{"formula": "AlIn4NSb4", "sg": "R3m", "xc": "PET-OMat-S (machine-learned potential)", "frequency of the lowest Γ-point optical mode (negative values denote imaginary frequencies) [cm⁻¹]": -205.3}
{"formula": "AlCu2Nb", "sg": "P4/mmm", "xc": "PET-OMat-S (machine-learned potential)", "frequency of the lowest Γ-point optical mode (negative values denote imaginary frequencies) [cm⁻¹]": 149.0}
{"formula": "HfZr2C2", "sg": "Immm", "xc": "SevenNet-0 (machine-learned potential)", "frequency of the lowest Γ-point optical mode (negative values denote imaginary frequencies) [cm⁻¹]": 119.0}
{"formula": "HfN5Ti2V2", "sg": "R3m", "xc": "SevenNet-l3i5 (machine-learned potential)", "frequency of the lowest Γ-point optical mode (negative values denote imaginary frequencies) [cm⁻¹]": 77.21}